Simulation summary

DFT (r2SCAN) run on TiNb5Sb2 in P-4m2, Mössbauer hyperfine parameters of 121Sb finished: Sb isomer shift δ (vs. InSb) = 3.25 mm/s, quadrupole coupling eQV_zz at the Sb site = 0.49 mm/s, Vzz(Sb) = -1.12 ×10²¹ V/m², EFG asymmetry (Sb) = 0.20
DFT (r2SCAN) run on EuZnSbF in P4/nmm, Mössbauer hyperfine parameters of 121Sb finished: Sb isomer shift δ (vs. InSb) = 1.01 mm/s, quadrupole coupling eQV_zz at the Sb site = -0.59 mm/s, Vzz(Sb) = 1.36 ×10²¹ V/m², EFG asymmetry (Sb) = 0.11
DFT (r2SCAN) run on Sc3Zr3FeSb2 in P-62m, Mössbauer hyperfine parameters of 121Sb finished: Sb isomer shift δ (vs. InSb) = 1.84 mm/s, quadrupole coupling eQV_zz at the Sb site = -0.54 mm/s, Vzz(Sb) = 1.23 ×10²¹ V/m², EFG asymmetry (Sb) = 0.00
DFT (r2SCAN) run on Ca2LaSbO6 in P2_1/c, Mössbauer hyperfine parameters of 121Sb finished: Sb isomer shift δ (vs. InSb) = 8.09 mm/s, quadrupole coupling eQV_zz at the Sb site = 1.21 mm/s, Vzz(Sb) = -2.75 ×10²¹ V/m², EFG asymmetry (Sb) = 0.79
DFT (r2SCAN) run on Ba2Sn3Sb in Fmmm, 121Sb Mössbauer spectrum finished: Sb isomer shift δ (vs. InSb) = -1.85 mm/s, quadrupole coupling eQV_zz at the Sb site = 11.01 mm/s, Vzz(Sb) = -25.1 ×10²¹ V/m², EFG asymmetry (Sb) = 0.05
r²SCAN+rVV10 run on La4SbAs2Se in P2/m, 121Sb Mössbauer spectrum finished: Sb isomer shift δ (vs. InSb) = 1.06 mm/s, quadrupole coupling eQV_zz at the Sb site = -0.55 mm/s, Vzz(Sb) = 1.26 ×10²¹ V/m², EFG asymmetry (Sb) = 0.59
r²SCAN+rVV10 run on La4SbAs2 in Cmcm, Mössbauer hyperfine parameters of 121Sb finished: Sb isomer shift δ (vs. InSb) = 1.14 mm/s, EFG asymmetry (Sb) = 0.96
DFT (r2SCAN) run on Ni6CuSb in P-6m2, 121Sb Mössbauer spectrum finished: Sb isomer shift δ (vs. InSb) = 3.20 mm/s, quadrupole coupling eQV_zz at the Sb site = 0.78 mm/s, Vzz(Sb) = -1.77 ×10²¹ V/m², EFG asymmetry (Sb) = 0.91
r²SCAN+rVV10 run on Cs2LiSbBr6 in Fm-3m, Mössbauer hyperfine parameters of 121Sb finished: Sb isomer shift δ (vs. InSb) = -9.84 mm/s, quadrupole coupling eQV_zz at the Sb site = 0.00 mm/s
r²SCAN+rVV10 run on BiHgSbS4 in C2/m, Mössbauer hyperfine parameters of 121Sb finished: Sb isomer shift δ (vs. InSb) = -6.93 mm/s, quadrupole coupling eQV_zz at the Sb site = 9.03 mm/s, Vzz(Sb) = -20.6 ×10²¹ V/m², EFG asymmetry (Sb) = 0.03
r²SCAN+rVV10 run on Tl3PuSb2Te6 in C2/m, 121Sb Mössbauer spectrum finished: Sb isomer shift δ (vs. InSb) = -6.75 mm/s, quadrupole coupling eQV_zz at the Sb site = 1.32 mm/s, Vzz(Sb) = -3.01 ×10²¹ V/m², EFG asymmetry (Sb) = 0.25
DFT (r2SCAN) run on Rh3BSb in P-1, Mössbauer hyperfine parameters of 121Sb finished: Sb isomer shift δ (vs. InSb) = 1.90 mm/s, quadrupole coupling eQV_zz at the Sb site = 5.96 mm/s, Vzz(Sb) = -13.6 ×10²¹ V/m², EFG asymmetry (Sb) = 0.20
DFT (r2SCAN) run on Ca2HoSbO6 in R3, Mössbauer hyperfine parameters of 121Sb finished: Sb isomer shift δ (vs. InSb) = 8.31 mm/s, quadrupole coupling eQV_zz at the Sb site = -0.32 mm/s, Vzz(Sb) = 0.74 ×10²¹ V/m², EFG asymmetry (Sb) = 0.00
r²SCAN+rVV10 run on Na3YSb2Te6 in C2/m, Mössbauer hyperfine parameters of 121Sb finished: Sb isomer shift δ (vs. InSb) = -7.18 mm/s, quadrupole coupling eQV_zz at the Sb site = 0.30 mm/s, Vzz(Sb) = -0.69 ×10²¹ V/m², EFG asymmetry (Sb) = 0.03
DFT (r2SCAN) run on Li3DySb2 in P-3m1, Mössbauer hyperfine parameters of 121Sb finished: Sb isomer shift δ (vs. InSb) = 1.75 mm/s, quadrupole coupling eQV_zz at the Sb site = -0.28 mm/s, Vzz(Sb) = 0.63 ×10²¹ V/m², EFG asymmetry (Sb) = 0.00
DFT (r2SCAN) run on Ba2ZnSbO6 in R-3m, 121Sb Mössbauer spectrum finished: Sb isomer shift δ (vs. InSb) = 7.71 mm/s, quadrupole coupling eQV_zz at the Sb site = -0.44 mm/s, Vzz(Sb) = 1.00 ×10²¹ V/m², EFG asymmetry (Sb) = 0.03
r²SCAN+rVV10 run on Rb8Sb2Se in Immm, Mössbauer hyperfine parameters of 121Sb finished: Sb isomer shift δ (vs. InSb) = 1.02 mm/s, quadrupole coupling eQV_zz at the Sb site = 2.51 mm/s, Vzz(Sb) = -5.72 ×10²¹ V/m², EFG asymmetry (Sb) = 0.39
r²SCAN+rVV10 run on Tl2BiSbS4 in Imma, Mössbauer hyperfine parameters of 121Sb finished: Sb isomer shift δ (vs. InSb) = -8.45 mm/s, quadrupole coupling eQV_zz at the Sb site = -0.62 mm/s, Vzz(Sb) = 1.41 ×10²¹ V/m², EFG asymmetry (Sb) = 0.07
r²SCAN+rVV10 run on CsPaSb2 in R-3m, Mössbauer hyperfine parameters of 121Sb finished: Sb isomer shift δ (vs. InSb) = 0.50 mm/s, quadrupole coupling eQV_zz at the Sb site = -2.25 mm/s, Vzz(Sb) = 5.13 ×10²¹ V/m², EFG asymmetry (Sb) = 0.00
DFT (r2SCAN) run on Li5SbSe4 in Immm, 121Sb Mössbauer spectrum finished: Sb isomer shift δ (vs. InSb) = -8.42 mm/s, quadrupole coupling eQV_zz at the Sb site = -1.20 mm/s, Vzz(Sb) = 2.74 ×10²¹ V/m², EFG asymmetry (Sb) = 0.51
r²SCAN+rVV10 run on La3YSb2 in Immm, 121Sb Mössbauer spectrum finished: Sb isomer shift δ (vs. InSb) = 1.52 mm/s, quadrupole coupling eQV_zz at the Sb site = 1.02 mm/s, Vzz(Sb) = -2.32 ×10²¹ V/m², EFG asymmetry (Sb) = 0.02
DFT (r2SCAN) run on CsBaSbF6 in P3, 121Sb Mössbauer spectrum finished: Sb isomer shift δ (vs. InSb) = -8.43 mm/s, quadrupole coupling eQV_zz at the Sb site = 9.94 mm/s, Vzz(Sb) = -22.7 ×10²¹ V/m², EFG asymmetry (Sb) = 0.00
DFT (r2SCAN) run on Ni7GeSb2 in I4/mmm, Mössbauer hyperfine parameters of 121Sb finished: Sb isomer shift δ (vs. InSb) = 2.13 mm/s, quadrupole coupling eQV_zz at the Sb site = 4.67 mm/s, Vzz(Sb) = -10.7 ×10²¹ V/m², EFG asymmetry (Sb) = 0.00
DFT (r2SCAN) run on half-Heusler YbPdSb, Mössbauer hyperfine parameters of 121Sb finished: Sb isomer shift δ (vs. InSb) = 1.44 mm/s, quadrupole coupling eQV_zz at the Sb site = 0.00 mm/s